Relaxed structures from a DFT study of the fcc Rh(111) / about 10 Å of melt-quenched W2N / fcc Rh(111) junction

They can include metastable forms and reference structures, such as a clean host or a free molecule. Learned potentials proposed many of the starting structures, and made any amorphous part.

The stack (N20Rh120W40), relaxed in r2SCAN under constraints:
180
Lattice="9.31 0 0 -4.655 8.0626 0 0 0 44" pbc="T T F"
Rh 3.103 0 6.5
Rh 7.758 0 6.5
Rh 0.776 1.344 6.5
Rh 5.431 1.344 6.5
Rh -1.552 2.688 6.5
Rh 3.103 2.688 6.5
Rh 0.776 4.031 6.5
Rh 5.431 4.031 6.5
Rh -1.552 5.375 6.5
Rh 3.103 5.375 6.5
Rh -3.879 6.719 6.5
Rh 0.776 6.719 6.5
Rh 1.552 0 8.694
Rh 6.207 0 8.694
Rh -0.776 1.344 8.694
Rh 3.879 1.344 8.694
Rh 1.552 2.688 8.694
Rh 6.207 2.688 8.694
Rh -0.776 4.031 8.694
Rh 3.879 4.031 8.694
Rh -3.103 5.375 8.694
Rh 1.552 5.375 8.694
Rh -0.776 6.719 8.694
Rh 3.879 6.719 8.694
Rh 4.647 2.687 10.845
Rh -2.326 4.031 10.848
Rh 0.007 0.009 10.88
Rh 4.659 0.004 10.856
Rh 6.99 1.343 10.856
Rh 2.325 1.35 10.864
Rh 0.01 2.685 10.86
Rh 2.325 4.027 10.854
Rh 0.009 5.373 10.856
Rh 4.653 5.369 10.873
Rh -2.326 6.731 10.866
Rh 2.332 6.724 10.857
Rh 5.436 1.334 13.041
Rh -1.544 2.681 13.033
Rh 5.427 4.026 13.046
Rh -1.557 5.392 13.019
Rh 3.103 5.388 13.044
Rh 0.775 6.724 13.05
Rh 3.098 0.013 13.059
Rh 7.765 0.001 13.077
Rh 0.783 1.345 13.123
Rh 3.076 2.703 13.078
Rh 0.776 4.027 13.075
Rh -3.879 6.721 13.074
Rh 3.896 1.368 15.193
Rh 6.194 2.65 15.23
Rh -0.789 4.018 15.205
Rh 1.57 5.348 15.238
Rh 3.82 4.011 15.307
Rh 6.233 5.301 15.285
Rh -0.764 6.706 15.296
Rh 3.833 6.691 15.328
Rh 6.212 0.029 15.354
Rh -0.745 1.352 15.372
Rh -3.111 8.039 15.382
Rh 1.533 2.677 15.612
W 3.352 0.202 17.362
W 5.229 3.551 17.374
W 5.349 6.452 17.367
W 7.778 0.003 17.51
W -1.479 5.363 17.46
W 0.824 6.74 17.476
W -0.549 2.979 17.587
W 2.782 4.909 17.631
N 0.659 4.728 17.743
W 0.999 0.975 17.803
N 4.169 1.964 17.927
N 7.111 1.982 18.049
N 6.146 4.889 18.529
N 3.813 6.284 18.803
W 5.648 1.184 19.016
N 0.757 2.563 19.19
N 2.429 0.466 19.359
W 2.879 2.601 19.375
W 0.709 4.601 19.751
W 8.328 1.62 19.925
W -0.768 6.984 19.857
W 2.247 7.036 19.967
W -4.226 7.371 20.042
W -1.971 4.671 20.215
W 4.035 4.805 20.422
N 6.607 0.852 20.893
N 2.225 4.048 21.002
N -2.64 6.538 20.968
N 0.696 6.185 21.171
N 0.446 0.947 21.323
W 5.133 2.348 21.26
N -0.751 3.446 21.349
N 5.704 4.223 21.446
W 2.535 0.749 21.476
W 2.443 5.518 22.45
W 1.096 7.841 22.401
W -1.301 6.372 22.483
W 2.955 2.905 22.553
W 0.375 2.492 22.722
W 8.587 0.148 22.779
W 5.239 5.927 22.757
W 6.99 3.659 23.013
N 6.867 1.321 23.597
N 1.559 3.873 23.875
W 2.015 0.034 23.996
W 4.813 1.602 24.028
N -0.765 5.232 23.951
N 3.822 5.253 24.012
N 1.545 6.697 24.008
W -0.209 6.956 25.059
W -2.401 5.404 25.216
N 3.485 0.676 25.315
W -0.053 3.921 25.251
W 4.639 3.911 25.307
W 4.63 6.741 25.312
W 6.939 0.06 25.358
W 0.027 1.291 25.408
W 2.409 2.462 25.353
W 2.255 5.33 25.364
W 6.921 2.623 25.454
Rh 3.775 0.101 27.417
Rh -0.841 5.432 27.371
Rh 1.442 6.736 27.429
Rh -3.151 6.761 27.448
Rh 8.454 0.007 27.506
Rh 6.11 1.346 27.543
Rh -0.829 2.727 27.535
Rh 1.481 4.022 27.452
Rh 6.138 4.085 27.475
Rh 3.807 5.388 27.469
Rh 1.475 1.358 27.581
Rh 3.828 2.728 27.562
Rh 2.252 0.028 29.723
Rh 6.908 0.029 29.742
Rh 4.577 1.381 29.742
Rh -0.073 4.092 29.725
Rh -2.391 5.413 29.72
Rh 2.247 5.422 29.727
Rh 4.587 6.746 29.739
Rh -0.087 6.771 29.682
Rh -0.083 1.385 29.776
Rh 2.248 2.735 29.768
Rh 6.907 2.723 29.755
Rh 4.581 4.079 29.761
Rh 0.709 0.035 31.942
Rh 5.35 0.034 31.942
Rh 7.682 1.38 31.943
Rh 0.701 2.729 31.945
Rh 5.352 2.72 31.945
Rh -1.631 4.074 31.929
Rh 3.025 4.071 31.943
Rh 0.696 5.421 31.925
Rh 5.36 5.412 31.938
Rh -1.626 6.758 31.94
Rh 3.03 6.757 31.929
Rh 3.025 1.38 31.953
Rh 3.805 0.037 34.104
Rh 8.46 0.037 34.104
Rh 1.477 1.381 34.104
Rh 6.132 1.381 34.104
Rh -0.85 2.724 34.104
Rh 3.805 2.724 34.104
Rh 1.477 4.068 34.104
Rh 6.132 4.068 34.104
Rh -0.85 5.412 34.104
Rh 3.805 5.412 34.104
Rh -3.178 6.756 34.104
Rh 1.477 6.756 34.104
Rh 2.253 0.037 36.298
Rh 6.908 0.037 36.298
Rh -0.074 1.381 36.298
Rh 4.581 1.381 36.298
Rh 2.253 2.724 36.298
Rh 6.908 2.724 36.298
Rh -0.074 4.068 36.298
Rh 4.581 4.068 36.298
Rh -2.402 5.412 36.298
Rh 2.253 5.412 36.298
Rh -0.074 6.756 36.298
Rh 4.581 6.756 36.298

The stack (N20Rh120W40), relaxed in r2SCAN under constraints:
180
Lattice="9.31 0 0 -4.655 8.0626 0 0 0 44" pbc="T T F"
Rh 3.103 0 6.5
Rh 7.758 0 6.5
Rh 0.776 1.344 6.5
Rh 5.431 1.344 6.5
Rh -1.552 2.688 6.5
Rh 3.103 2.688 6.5
Rh 0.776 4.031 6.5
Rh 5.431 4.031 6.5
Rh -1.552 5.375 6.5
Rh 3.103 5.375 6.5
Rh -3.879 6.719 6.5
Rh 0.776 6.719 6.5
Rh 1.552 0 8.694
Rh 6.207 0 8.694
Rh -0.776 1.344 8.694
Rh 3.879 1.344 8.694
Rh 1.552 2.688 8.694
Rh 6.207 2.688 8.694
Rh -0.776 4.031 8.694
Rh 3.879 4.031 8.694
Rh -3.103 5.375 8.694
Rh 1.552 5.375 8.694
Rh -0.776 6.719 8.694
Rh 3.879 6.719 8.694
Rh 4.652 0.006 10.845
Rh -2.323 6.72 10.845
Rh -0.003 0.006 10.856
Rh 2.324 1.348 10.864
Rh 6.989 1.342 10.86
Rh 0.002 2.692 10.869
Rh 4.654 2.683 10.863
Rh 2.324 4.024 10.862
Rh 6.983 4.02 10.862
Rh 0.007 5.374 10.853
Rh 4.649 5.367 10.853
Rh 2.327 6.721 10.865
Rh 3.128 0.001 13.042
Rh -1.55 5.365 13.032
Rh 0.763 6.747 13.031
Rh 5.428 6.714 12.997
Rh 5.458 1.348 13.071
Rh 0.757 1.35 13.066
Rh -1.545 2.691 13.077
Rh 3.114 2.673 13.075
Rh 0.788 4.045 13.068
Rh 5.423 4.034 13.067
Rh 3.102 5.387 13.063
Rh 3.104 8.054 13.079
Rh 1.568 0.021 15.183
Rh -0.781 6.687 15.225
Rh 6.24 2.691 15.252
Rh 3.782 4.048 15.304
Rh -3.085 5.401 15.268
Rh 1.528 5.444 15.281
Rh 3.889 6.718 15.306
Rh -0.777 1.367 15.366
Rh 3.893 1.38 15.37
Rh 1.575 2.66 15.379
Rh -0.723 3.996 15.365
Rh 6.175 0.012 15.455
N 6.542 3.106 17.174
W 2.486 1.031 17.382
W -3.735 6.816 17.385
W 4.951 4.24 17.485
W 2.014 4.476 17.47
W 0.193 6.934 17.541
W 3.13 7.754 17.499
W 0.196 2.702 17.605
W -1.655 4.995 17.574
W 5.322 1.519 17.803
N 0.269 0.691 17.948
N -1.795 7.161 18.286
N 1.878 6.315 18.538
N 3.451 3.987 18.842
N 6.984 0.947 18.971
N 3.71 1.624 19
W 7.183 2.964 19.147
W 3.706 5.876 19.529
N -1.572 5 19.655
W 2.061 2.627 19.783
W 0.458 5.244 19.809
W -0.3 0.841 19.883
W -3.023 6.505 20.054
W -0.86 7.948 20.075
N 1.692 0.467 20.252
W 4.763 3.141 20.259
W 1.847 7.662 20.387
N -1.333 2.396 20.94
N 5.19 5.051 21.036
N 5.01 1.272 21.188
N 0.164 6.639 21.315
W -2.045 4.32 21.513
N 2.165 2.298 21.878
W 2.573 4.325 22.009
W 3.892 6.64 21.98
W 0.199 2.805 22.107
W 1.343 0.398 22.279
W 6.567 1.942 22.36
N 2.458 7.995 22.381
W -1.412 6.73 22.74
W 3.818 1.725 22.884
W 4.974 4.173 23.005
W 1.287 6.517 23.195
N 1.038 4.475 23.269
N -2.573 5.211 23.321
N 4.93 7.387 23.639
N -0.062 7.971 23.797
W 8.368 0.941 23.977
W -0.956 4.035 24.071
W 3.767 6.328 25.058
W 6.251 2.407 25.214
W 3.748 3.599 25.319
W 3.732 1.036 25.434
W 1.085 2.29 25.427
N -0.984 2.434 25.38
W 1.425 4.92 25.375
W 6.215 5.078 25.402
W -0.777 6.445 25.443
W -3.281 7.773 25.354
W 1.573 7.789 25.481
Rh 7.751 2.382 27.447
Rh 5.377 1.061 27.52
Rh 2.996 2.383 27.525
Rh 5.363 3.707 27.454
Rh -1.596 5.042 27.541
Rh 3.06 5.068 27.459
Rh 0.739 6.385 27.548
Rh 5.34 6.403 27.473
Rh 3.104 7.749 27.481
Rh 0.714 1.01 27.598
Rh 0.712 3.715 27.618
Rh -1.635 7.734 27.581
Rh 6.176 2.382 29.733
Rh 3.836 1.033 29.771
Rh 8.47 1.028 29.758
Rh 1.509 2.37 29.81
Rh -0.833 3.717 29.775
Rh 3.839 3.714 29.761
Rh 1.522 5.057 29.798
Rh 6.154 5.07 29.76
Rh -0.82 6.404 29.792
Rh 3.825 6.395 29.771
Rh -3.152 7.738 29.809
Rh 1.509 7.751 29.761
Rh 2.276 1.029 31.981
Rh 6.933 1.035 31.973
Rh -0.055 2.371 31.992
Rh 4.609 2.375 31.967
Rh 2.279 3.715 31.985
Rh 6.932 3.718 31.974
Rh -0.051 5.055 31.98
Rh 4.607 5.063 31.965
Rh -2.378 6.4 31.982
Rh 2.275 6.407 31.978
Rh -0.045 7.75 31.968
Rh 4.598 7.753 31.98
Rh 0.726 1.03 34.141
Rh 5.381 1.03 34.141
Rh 3.053 2.374 34.141
Rh 7.708 2.374 34.141
Rh 0.726 3.718 34.141
Rh 5.381 3.718 34.141
Rh -1.602 5.061 34.141
Rh 3.053 5.061 34.141
Rh 0.726 6.405 34.141
Rh 5.381 6.405 34.141
Rh -1.602 7.749 34.141
Rh 3.053 7.749 34.141
Rh 3.829 1.03 36.335
Rh 8.484 1.03 36.335
Rh 1.502 2.374 36.335
Rh 6.157 2.374 36.335
Rh -0.826 3.718 36.335
Rh 3.829 3.718 36.335
Rh 1.502 5.061 36.335
Rh 6.157 5.061 36.335
Rh -0.826 6.405 36.335
Rh 3.829 6.405 36.335
Rh -3.153 7.749 36.335
Rh 1.502 7.749 36.335

The stack (N20Rh120W40), relaxed in r2SCAN under constraints:
180
Lattice="9.31 0 0 -4.655 8.0626 0 0 0 44" pbc="T T F"
Rh 3.103 0 6.5
Rh 7.758 0 6.5
Rh 0.776 1.344 6.5
Rh 5.431 1.344 6.5
Rh -1.552 2.688 6.5
Rh 3.103 2.688 6.5
Rh 0.776 4.031 6.5
Rh 5.431 4.031 6.5
Rh -1.552 5.375 6.5
Rh 3.103 5.375 6.5
Rh -3.879 6.719 6.5
Rh 0.776 6.719 6.5
Rh 1.552 0 8.694
Rh 6.207 0 8.694
Rh -0.776 1.344 8.694
Rh 3.879 1.344 8.694
Rh 1.552 2.688 8.694
Rh 6.207 2.688 8.694
Rh -0.776 4.031 8.694
Rh 3.879 4.031 8.694
Rh -3.103 5.375 8.694
Rh 1.552 5.375 8.694
Rh -0.776 6.719 8.694
Rh 3.879 6.719 8.694
Rh 2.323 6.721 10.848
Rh 0.003 0.003 10.852
Rh 4.661 0.006 10.872
Rh 2.331 1.337 10.86
Rh 6.976 1.351 10.852
Rh -0.002 2.695 10.871
Rh 4.662 2.694 10.861
Rh -2.324 4.041 10.87
Rh 2.332 4.038 10.855
Rh -0.001 5.381 10.853
Rh 4.658 5.369 10.856
Rh -2.318 6.71 10.859
Rh 7.76 0.009 13.008
Rh 3.11 2.683 13.026
Rh 0.771 4.043 13.041
Rh 3.095 5.376 13.042
Rh -3.866 6.722 13.027
Rh 3.121 0.002 13.069
Rh 0.778 1.348 13.066
Rh 5.427 1.377 13.074
Rh -1.55 2.699 13.076
Rh 5.447 4.017 13.092
Rh -1.531 5.387 13.102
Rh 0.75 6.717 13.07
Rh 8.392 1.309 15.231
Rh 1.615 2.772 15.238
Rh 3.907 6.687 15.237
Rh -3.035 7.946 15.227
Rh 1.52 8.027 15.212
Rh 3.907 4.064 15.29
Rh 1.533 5.404 15.257
Rh 6.159 5.353 15.32
Rh 3.844 1.294 15.358
Rh -0.792 3.988 15.365
Rh 6.22 2.699 15.557
Rh -0.761 6.668 15.656
W 0.691 1.3 17.051
W 3.343 2.811 17.387
W 2.686 7.362 17.407
W 5.391 1.117 17.457
W 0.769 4.101 17.457
W 4.547 5.435 17.478
W -1.911 4.951 17.561
W -1.816 7.954 17.743
W 7.807 2.294 18.103
N 2.187 5.508 18.17
N -3.118 6.445 18.3
W 0.28 6.501 18.521
W 4.774 7.78 19.04
W 5.483 3.425 19.216
W 1.466 2.177 19.426
N 3.385 3.023 19.444
N 4.562 5.334 19.727
W 6.717 0.449 19.875
N -1.284 7.329 19.878
W 4.042 1.22 20.054
N 7.24 2.572 20.093
W 2.445 4.745 20.137
W -0.479 4.079 20.226
W -2.683 5.727 20.338
N 2.468 6.744 20.845
W 1.769 0.143 21.197
W -0.617 1.527 21.165
W 0.322 6.655 21.156
N 0.997 4.784 21.581
W 4.343 6.007 21.729
N 5.388 0.617 21.76
W 5.864 2.675 21.852
N -2.03 4.532 21.86
W 1.412 2.922 22.247
N 4.416 7.997 22.311
W 2.335 7.831 22.715
W 3.634 0.925 22.916
W 3.651 3.943 23.146
W -1.674 6.265 23.194
W -1.111 3.487 23.26
N 3.021 5.929 23.427
N 5.68 6.138 23.45
W 1.038 5.433 23.644
N 4.859 2.385 23.661
N 0.199 2.015 23.783
W 1.081 0.129 23.861
N 6.956 0.904 24.417
N 2.538 1.294 24.693
N -0.252 6.411 24.749
N 4.662 4.311 25.019
W 6.326 2.79 25.058
W 1.303 3.196 25.135
W -0.727 1.398 25.547
W 5.781 5.914 25.519
N 4.403 7.436 25.539
W 1.255 7.716 25.491
W -0.946 4.718 25.645
W 3.07 5.618 25.57
W 3.738 2.618 25.674
W -1.399 7.793 25.659
Rh 6.845 1.456 27.525
Rh 2.23 1.462 27.625
Rh -0.13 2.845 27.571
Rh 2.236 4.127 27.581
Rh 6.803 4.123 27.581
Rh 9.214 0.077 27.661
Rh 2.204 6.821 27.7
Rh 4.593 0.131 27.802
Rh -0.077 5.487 27.837
Rh -2.441 6.804 27.768
Rh 4.597 2.801 27.928
Rh 4.55 5.478 27.859
Rh 7.656 0.13 29.914
Rh 0.658 1.465 29.895
Rh 7.649 2.815 29.899
Rh 2.98 0.143 29.979
Rh 5.335 1.452 30.027
Rh 2.989 2.815 29.97
Rh 0.679 4.151 29.955
Rh 5.325 4.178 30.031
Rh -1.655 5.497 29.974
Rh 2.972 5.493 30.002
Rh 5.318 6.848 30.008
Rh 0.668 6.858 30.013
Rh 8.425 1.475 32.142
Rh 1.434 0.136 32.16
Rh 6.114 0.132 32.179
Rh 3.768 1.472 32.185
Rh 1.433 2.813 32.152
Rh 6.11 2.817 32.178
Rh -0.884 4.149 32.159
Rh 3.765 4.152 32.184
Rh 1.437 5.5 32.181
Rh 6.107 5.506 32.188
Rh -0.89 6.85 32.176
Rh 3.768 6.849 32.176
Rh 4.546 0.126 34.337
Rh 9.201 0.126 34.337
Rh 2.219 1.47 34.337
Rh 6.874 1.47 34.337
Rh -0.109 2.814 34.337
Rh 4.546 2.814 34.337
Rh 2.219 4.157 34.337
Rh 6.874 4.157 34.337
Rh -0.109 5.501 34.337
Rh 4.546 5.501 34.337
Rh -2.436 6.845 34.337
Rh 2.219 6.845 34.337
Rh 2.994 0.126 36.531
Rh 7.649 0.126 36.531
Rh 0.667 1.47 36.531
Rh 5.322 1.47 36.531
Rh 2.994 2.814 36.531
Rh 7.649 2.814 36.531
Rh 0.667 4.157 36.531
Rh 5.322 4.157 36.531
Rh -1.661 5.501 36.531
Rh 2.994 5.501 36.531
Rh 0.667 6.845 36.531
Rh 5.322 6.845 36.531

One of the parted halves (N20Rh72W40), relaxed in r2SCAN with the first 24 atoms held:
132
Lattice="9.31 0 0 -4.655 8.0626 0 0 0 44" pbc="T T F"
Rh 0.726 1.03 34.141
Rh 5.381 1.03 34.141
Rh 3.053 2.374 34.141
Rh 7.708 2.374 34.141
Rh 0.726 3.718 34.141
Rh 5.381 3.718 34.141
Rh -1.602 5.061 34.141
Rh 3.053 5.061 34.141
Rh 0.726 6.405 34.141
Rh 5.381 6.405 34.141
Rh -1.602 7.749 34.141
Rh 3.053 7.749 34.141
Rh 3.829 1.03 36.335
Rh 8.484 1.03 36.335
Rh 1.502 2.374 36.335
Rh 6.157 2.374 36.335
Rh -0.826 3.718 36.335
Rh 3.829 3.718 36.335
Rh 1.502 5.061 36.335
Rh 6.157 5.061 36.335
Rh -0.826 6.405 36.335
Rh 3.829 6.405 36.335
Rh -3.153 7.749 36.335
Rh 1.502 7.749 36.335
Rh 1.647 0.03 15.194
Rh 6.426 2.722 15.272
Rh -2.975 5.423 15.289
Rh 1.627 5.51 15.334
Rh -0.675 6.745 15.279
Rh 3.983 6.754 15.319
Rh 3.884 4.101 15.365
Rh -0.678 1.403 15.472
Rh 4.024 1.46 15.471
Rh 1.694 2.703 15.464
Rh -0.615 4.058 15.459
Rh 6.257 0.059 15.557
N 6.501 3.063 17.141
W -3.69 6.811 17.324
W 2.501 1.015 17.36
W 4.966 4.257 17.486
W 1.988 4.517 17.49
W 0.201 6.943 17.548
W 3.225 7.779 17.483
W 0.223 2.682 17.604
W -1.62 4.996 17.569
W 5.322 1.514 17.852
N 0.338 0.676 17.996
N -1.791 7.149 18.29
N 1.91 6.367 18.551
N 3.453 3.996 18.819
N 7.027 0.952 18.945
N 3.7 1.636 19.003
W 7.22 2.979 19.117
W 3.714 5.883 19.533
N -1.545 5.003 19.656
W 2.082 2.629 19.792
W 0.484 5.247 19.827
W -0.291 0.852 19.904
W -3.021 6.505 20.049
W -0.859 7.956 20.075
N 1.7 0.463 20.265
W 4.774 3.151 20.257
W 1.843 7.683 20.372
N -1.326 2.415 20.929
N 5.204 5.05 21.037
N 5.022 1.279 21.184
N 0.169 6.658 21.317
W -2.042 4.325 21.506
N 2.171 2.302 21.884
W 2.578 4.33 22.012
W 3.891 6.645 21.98
W 0.204 2.811 22.105
W 1.345 0.401 22.288
W 6.576 1.946 22.351
N 2.458 7.993 22.379
W -1.408 6.735 22.742
W 3.828 1.729 22.881
W 4.982 4.175 23.004
W 1.286 6.516 23.193
N 1.037 4.477 23.272
N -2.568 5.214 23.32
N 4.931 7.385 23.641
N -0.056 7.975 23.8
W 8.368 0.94 23.976
W -0.957 4.035 24.067
W 3.767 6.327 25.058
W 6.251 2.407 25.211
W 3.75 3.599 25.318
W 3.73 1.037 25.43
W 1.084 2.29 25.427
N -0.984 2.435 25.378
W 1.425 4.92 25.377
W 6.217 5.078 25.402
W -0.776 6.445 25.444
W -3.282 7.773 25.357
W 1.574 7.788 25.48
Rh 7.751 2.383 27.445
Rh 5.377 1.062 27.517
Rh 2.997 2.384 27.523
Rh 5.363 3.707 27.453
Rh -1.596 5.043 27.541
Rh 3.06 5.068 27.459
Rh 0.74 6.385 27.548
Rh 5.34 6.403 27.473
Rh 3.104 7.75 27.48
Rh 0.714 1.011 27.598
Rh 0.712 3.716 27.618
Rh -1.634 7.735 27.58
Rh 6.175 2.382 29.732
Rh 3.836 1.034 29.77
Rh 8.47 1.028 29.758
Rh 1.509 2.37 29.81
Rh -0.834 3.718 29.774
Rh 3.839 3.715 29.76
Rh 1.522 5.057 29.798
Rh 6.154 5.07 29.759
Rh -0.82 6.405 29.791
Rh 3.824 6.396 29.771
Rh -3.152 7.738 29.809
Rh 1.508 7.752 29.76
Rh 2.276 1.03 31.981
Rh 6.933 1.036 31.973
Rh -0.055 2.372 31.992
Rh 4.609 2.376 31.967
Rh 2.279 3.715 31.985
Rh 6.932 3.718 31.974
Rh -0.051 5.056 31.98
Rh 4.607 5.063 31.964
Rh -2.378 6.4 31.982
Rh 2.275 6.407 31.978
Rh -0.045 7.75 31.968
Rh 4.598 7.754 31.979

One of the parted halves (N20Rh72W40), relaxed in r2SCAN with the first 24 atoms held:
132
Lattice="9.31 0 0 -4.655 8.0626 0 0 0 44" pbc="T T F"
Rh 4.546 0.126 34.337
Rh 9.201 0.126 34.337
Rh 2.219 1.47 34.337
Rh 6.874 1.47 34.337
Rh -0.109 2.814 34.337
Rh 4.546 2.814 34.337
Rh 2.219 4.157 34.337
Rh 6.874 4.157 34.337
Rh -0.109 5.501 34.337
Rh 4.546 5.501 34.337
Rh -2.436 6.845 34.337
Rh 2.219 6.845 34.337
Rh 2.994 0.126 36.531
Rh 7.649 0.126 36.531
Rh 0.667 1.47 36.531
Rh 5.322 1.47 36.531
Rh 2.994 2.814 36.531
Rh 7.649 2.814 36.531
Rh 0.667 4.157 36.531
Rh 5.322 4.157 36.531
Rh -1.661 5.501 36.531
Rh 2.994 5.501 36.531
Rh 0.667 6.845 36.531
Rh 5.322 6.845 36.531
Rh -0.948 1.764 15.24
Rh 1.628 3.021 15.232
Rh 1.877 0.121 15.289
Rh 6.296 0.278 15.252
Rh 3.981 1.644 15.27
Rh 3.921 4.351 15.261
Rh 1.613 5.689 15.348
Rh 4.03 7.086 15.324
Rh -0.726 4.356 15.377
Rh -3.098 5.642 15.409
Rh 6.284 3.051 15.898
Rh -0.579 7.006 15.884
W 0.636 1.333 16.938
W 3.287 2.947 17.287
W 5.247 1.09 17.441
W 0.666 4.169 17.424
W 4.522 5.498 17.428
W 2.545 7.294 17.374
W -1.999 4.961 17.592
W -1.905 8.036 17.888
W 7.771 2.274 18.13
N 2.124 5.456 18.187
N -3.151 6.471 18.35
W 0.181 6.499 18.566
W 4.684 7.805 19.007
W 5.422 3.429 19.192
N 3.302 3.067 19.349
W 1.384 2.207 19.356
N 4.481 5.37 19.705
W 6.627 0.456 19.831
N -1.314 7.417 19.927
N 7.13 2.55 20.106
W 3.876 1.352 20.246
W 2.392 4.759 20.157
W -0.528 4.091 20.252
W -2.796 5.692 20.359
N 2.399 6.769 20.856
W -0.667 1.522 21.101
W 1.704 0.12 21.193
W 0.28 6.688 21.181
N 0.948 4.792 21.596
N 5.387 0.718 21.717
W 4.278 6.048 21.735
W 5.857 2.804 21.895
N -2.043 4.544 21.859
W 1.414 2.881 22.206
N 4.338 8.044 22.325
W 2.268 7.886 22.707
W 3.661 0.875 22.984
W 3.626 3.943 23.12
W -1.7 6.251 23.222
W -1.106 3.486 23.259
N 2.986 5.937 23.427
N 5.642 6.179 23.441
W 1.01 5.445 23.648
N 4.841 2.397 23.67
W 1.092 0.18 23.805
N 0.2 2.039 23.795
N 6.959 0.925 24.429
N 2.53 1.321 24.731
N -0.273 6.407 24.775
N 4.657 4.347 25.001
W 6.316 2.814 25.069
W 1.295 3.232 25.119
W 5.757 5.952 25.506
N 4.396 7.466 25.532
W 1.232 7.741 25.483
W -0.734 1.424 25.554
W 3.056 5.639 25.565
W 3.73 2.663 25.669
W -0.965 4.713 25.657
W -1.413 7.813 25.671
Rh 6.844 1.456 27.53
Rh 9.215 0.078 27.649
Rh 2.236 1.463 27.64
Rh -0.129 2.846 27.584
Rh 2.236 4.129 27.579
Rh 6.802 4.121 27.597
Rh 2.202 6.823 27.696
Rh 4.595 0.127 27.805
Rh -0.073 5.484 27.846
Rh -2.438 6.796 27.766
Rh 4.6 2.801 27.923
Rh 4.547 5.48 27.851
Rh 7.656 0.131 29.912
Rh 0.658 1.465 29.896
Rh 7.649 2.817 29.901
Rh 2.978 0.143 29.977
Rh 5.335 1.452 30.027
Rh 2.992 2.815 29.97
Rh 0.681 4.151 29.96
Rh 5.322 4.179 30.029
Rh -1.654 5.497 29.976
Rh 2.972 5.494 29.999
Rh 5.317 6.848 30.003
Rh 0.669 6.858 30.015
Rh 8.425 1.474 32.141
Rh 1.433 0.135 32.16
Rh 6.114 0.132 32.18
Rh 3.768 1.472 32.184
Rh 1.433 2.813 32.153
Rh 6.11 2.817 32.178
Rh -0.884 4.149 32.161
Rh 3.765 4.152 32.183
Rh 1.437 5.501 32.182
Rh 6.106 5.505 32.187
Rh 3.769 6.85 32.174
Rh -0.89 6.85 32.176

One of the parted halves (Rh48), relaxed in r2SCAN with the first 24 atoms held:
48
Lattice="9.31 0 0 -4.655 8.0626 0 0 0 44" pbc="T T F"
Rh 3.103 0 6.5
Rh 7.758 0 6.5
Rh 0.776 1.344 6.5
Rh 5.431 1.344 6.5
Rh -1.552 2.688 6.5
Rh 3.103 2.688 6.5
Rh 0.776 4.031 6.5
Rh 5.431 4.031 6.5
Rh -1.552 5.375 6.5
Rh 3.103 5.375 6.5
Rh -3.879 6.719 6.5
Rh 0.776 6.719 6.5
Rh 1.552 0 8.694
Rh 6.207 0 8.694
Rh -0.776 1.344 8.694
Rh 3.879 1.344 8.694
Rh 1.552 2.688 8.694
Rh 6.207 2.688 8.694
Rh -0.776 4.031 8.694
Rh 3.879 4.031 8.694
Rh -3.103 5.375 8.694
Rh 1.552 5.375 8.694
Rh -0.776 6.719 8.694
Rh 3.879 6.719 8.694
Rh 0.001 0.001 10.843
Rh 4.655 0 10.843
Rh 2.327 1.343 10.842
Rh 6.982 1.345 10.843
Rh 0 2.687 10.843
Rh 4.654 2.688 10.843
Rh -2.328 4.031 10.843
Rh 2.328 4.032 10.844
Rh 0 5.374 10.843
Rh 4.655 5.376 10.843
Rh -2.327 6.72 10.843
Rh 2.328 6.719 10.842
Rh 7.757 -0.001 13.006
Rh 0.773 1.343 13.006
Rh 5.427 1.344 13.005
Rh 3.102 2.689 13.006
Rh 7.755 2.689 13.005
Rh 0.775 4.03 13.006
Rh 5.43 4.032 13.004
Rh -1.555 5.374 13.005
Rh 3.101 5.376 13.004
Rh -3.879 6.72 13.005
Rh 0.775 6.719 13.005
Rh -1.551 8.061 13.005

One of the parted halves (Rh48, net moment 0.6 μB), relaxed in r2SCAN with the first 24 atoms held:
48
Lattice="9.31 0 0 -4.655 8.0626 0 0 0 44" pbc="T T F"
Rh 3.103 0 6.5
Rh 7.758 0 6.5
Rh 0.776 1.344 6.5
Rh 5.431 1.344 6.5
Rh -1.552 2.688 6.5
Rh 3.103 2.688 6.5
Rh 0.776 4.031 6.5
Rh 5.431 4.031 6.5
Rh -1.552 5.375 6.5
Rh 3.103 5.375 6.5
Rh -3.879 6.719 6.5
Rh 0.776 6.719 6.5
Rh 1.552 0 8.694
Rh 6.207 0 8.694
Rh -0.776 1.344 8.694
Rh 3.879 1.344 8.694
Rh 1.552 2.688 8.694
Rh 6.207 2.688 8.694
Rh -0.776 4.031 8.694
Rh 3.879 4.031 8.694
Rh -3.103 5.375 8.694
Rh 1.552 5.375 8.694
Rh -0.776 6.719 8.694
Rh 3.879 6.719 8.694
Rh 0 0 10.857
Rh 4.654 0 10.857
Rh 2.326 1.344 10.857
Rh 6.982 1.344 10.857
Rh 0 2.687 10.857
Rh 4.654 2.688 10.857
Rh -2.328 4.031 10.857
Rh 2.327 4.031 10.857
Rh -0.001 5.375 10.857
Rh 4.654 5.375 10.857
Rh -2.328 6.719 10.857
Rh 2.327 6.719 10.857
Rh 3.104 -0.001 13.021
Rh 7.759 0 13.021
Rh 0.776 1.343 13.021
Rh 5.43 1.343 13.021
Rh -1.552 2.688 13.021
Rh 3.104 2.688 13.021
Rh 0.777 4.031 13.021
Rh 5.431 4.032 13.021
Rh -1.552 5.375 13.021
Rh 3.104 5.375 13.021
Rh -3.878 6.719 13.021
Rh 0.776 6.719 13.022
